First-principles data

compound, symmetry, case, theory, result, lab value
Bi2Pd2Sr, P21/m, (100) slab, DFT-r2SCAN, r2SCAN molecular adsorption energy of H2S -0.71 eV, -
ordered Mg0.5Zn0.5SnAs2, I-4, -, HSEsol, total magnetic moment per atom 0.00 μ_B/atom, -
InTh2, I4/mcm, -, r²SCAN+rVV10, shear modulus μ 30 GPa; Young's modulus (Y) 78 GPa, -
magnesium germanium phosphide, I-42d, -, r²SCAN+rVV10, density 3.01 g/cm3; energy above the convex hull of competing phases 11 meV per atom; cohesive energy 3.63 eV atom⁻¹, "MgGeP2 (sphalerite, F-43m): density 2.92 g/cm³ (298 K, X-ray)"